[PET-MAD-S 1.6 (machine-learned potential)] CaH2F4 (Fddd): formation energy per atom = -2.81 eV per atom
[PBEsol] C5 Mo2 Si2 Ta1 (P3m1): formation energy per atom = 0.27 eV per atom
[r²SCAN] Hg3 S1 Te2 (Imm2): formation energy per atom = -0.18 eV per atom
[PET-OMat-S (machine-learned potential)] CuNi3Sn3 (Cm): formation energy per atom = -0.12 eV per atom